Calculated properties

P6₃/mmc Zr (0001) on top of P3̄m1 ZrTe₂ (0001) was studied in r2SCAN+rVV10, where its interfacial work of separation equals 1.78 J m-2, its smallest cross-interface atomic separation equals 2.83 angstrom and its ΔΦ (Zr relative to ZrTe₂) equals -0.689 eV.
Within r2SCAN+rVV10, I4/mcm Cr₅B₃ (101) on top of I4̄2d ZnSiAs₂ (100), lattice match 2 is found to have a smallest cross-interface atomic separation of 2.14 angstrom and an interfacial dipole of -0.276 eV.
Fm3̄m Ir (111) on top of R3̄c Al₂O₃ (0001) was studied in r2SCAN+rVV10 (remark: this method failed a lab check: work of separation), where its interfacial work of separation equals 1.85 J m-2.
Ba₃TiO₅ in R3c, #161 was studied in r2SCAN meta-GGA, where its atomic volume equals 18.5 Å³/atom.
Within r2SCAN+rVV10 with HSE06 band edges, a film of P2₁/m ZrS₃ (001) on R3̄m Sr₃P₂O₈ (011̄2) is found to have a VBO (ZrS₃ relative to Sr₃P₂O₈) of 0.379 eV and a CBO (ZrS₃ relative to Sr₃P₂O₈) of -5.19 eV.
Within r2SCAN+rVV10, Fm3̄m ZrB₁₂ (110) on top of Pna2₁ MgSiN₂ (010) (remark: this method failed a lab check: work of separation) is found to have an interfacial work of separation of 3.04 J m-2.
Rh(001) on ScPO4(100) (zircon structure) was studied in r2SCAN+rVV10, where its interface distance d_int equals 1.96 angstrom.
Im3̄ CoSb₃ (110) contacted by Fm3̄m Cu (100) was studied in r2SCAN+rVV10 with HSE06 band edges (remark: this method failed a lab check: a barrier's change between two metals on one substrate), where its n-type SBH equals 0.694 eV and its p-type SBH equals 0.0996 eV.
P6₃/mmc Ti (0001) on top of P3̄1m PbSb₂O₆ (101̄1) was studied in r2SCAN+rVV10, where its smallest cross-interface atomic separation equals 1.92 angstrom and its interfacial dipole equals 0.0244 eV.
Within r2SCAN meta-GGA, Ti14Sn2O3 in C2/m is found to have a maximum local magnetic moment of 0.34 μ_B, a magnetic polarization J of 0.00 T, a magnitude of the spin polarization at the Fermi level of 0.00 % and an E(lowest non-FM order) − E(FM) of -6 meV per magnetic atom.
P4₂/mnm TaO₂ (100) on top of R3̄c IrF₃ (0001) was studied in r2SCAN+rVV10, where its smallest cross-interface atomic separation equals 2.02 angstrom and its interfacial dipole equals -1.81 eV.
Within r2SCAN with hybrid band edges, the interface between amorphous Al₀.₇Si₀.₃O₀.₆₆N₀.₆₆ and 4H-SiC (remark: a learned potential made the glass; this method failed a lab check: barrier for electrons) is found to have a conduction band offset (Al₀.₇Si₀.₃O₀.₆₆N₀.₆₆ minus 4H-SiC) of 0.967 eV.
Within r2SCAN meta-GGA, L12 TiNi3 in Pm-3m is found to have a bulk modulus K of 213 GPa.
Within HSE06 + SOC, the junction between In₀.₂₅Ga₀.₇₅N and AlN, coherently strained to (0001)-oriented GaN is found to have a CBO (AlN relative to In₀.₂₅Ga₀.₇₅N) of 2.02 eV, a theoretical Eg(In₀.₂₅Ga₀.₇₅N) of 2.30 eV and a theoretical Eg(AlN) of 5.08 eV.
PbGe7O16 in Cmmm (carriers: electrons) was studied in HSE06 with spin-orbit coupling where it matters, where its average electron effective mass equals 0.27 m_e.
Pnma TiSi(110) on Fd-3m C(100) was studied in r2SCAN+rVV10, where its smallest cross-interface atomic separation equals 1.86 angstrom and its interfacial dipole equals -1.02 eV.
Within r2SCAN+rVV10 with HSE06 band edges, Pnma SrHfO₃ (010) contacted by Fm3̄m Ir (100), lattice match 3 (remark: this method failed a lab check: a barrier's change between two metals on one substrate) is found to have an n-type SBH of 2.87 eV and a p-type SBH of 2.88 eV.
Within r2SCAN+rVV10, Pm3̄m KZnF₃ (110) on top of Pnma Sb₂Se₃ (100) is found to have an interfacial work of separation of 0.425 J m-2, a smallest cross-interface atomic separation of 2.69 angstrom and an interfacial dipole of 0.615 eV.
Within r2SCAN+rVV10, Pm3̄m FeCo (110) on top of Fd3̄m C (110) is found to have a smallest cross-interface atomic separation of 2.07 angstrom.
Within r2SCAN+rVV10, W (110) bonded to rock salt-structured TaC (001) is found to have an interfacial work of separation of 3.99 J m-2, a work of adhesion (capped at twice the metal surface energy) of 3.99 J m-2, a contact angle of 88.9 deg and an interface distance d_int of 1.51 angstrom.
Within r2SCAN meta-GGA, Ba on amorphous Al2O3 (remark: a learned potential made the glass; this method failed a lab check: effective work function on HfO₂) is found to have an effective work function of the metal on the dielectric of 3.35 eV.
P4₂/mnm MgSb₂O₆ (001) contacted by Pmmn RuB₂ (001) was studied in r2SCAN+rVV10 with HSE06 band edges (remark: this method failed a lab check: a barrier's change between two metals on one substrate), where its n-type SBH equals 0.900 eV and its p-type SBH equals 2.37 eV.
Within r2SCAN+rVV10, R-3m CaCN2(01-12) on Pnma Sb2S3(100) is found to have an interfacial work of separation of 0.324 J m-2, a smallest cross-interface atomic separation of 2.91 angstrom and an interfacial dipole of -0.673 eV.
Pm3̄m BaSnO₃ (110) on top of P4̄3m Cu₃NbSe₄ (110), lattice match 2 was studied in r2SCAN+rVV10, where its interfacial work of separation equals 1.06 J m-2, its smallest cross-interface atomic separation equals 1.91 angstrom and its interfacial dipole equals -0.0205 eV.